First-principles data

We ran DFT (r2SCAN) on Ca4Ge6Pt7 [Im-3m, #229] and found that its interband ε2 (0.5 eV) is 67, its interband ε2 (0.75 eV) is 77, its interband ε2 (1 eV) is 33, its interband ε2 (1.25 eV) is 29, its interband ε2 (1.5 eV) is 28 and its interband ε2 (2 eV) is 21.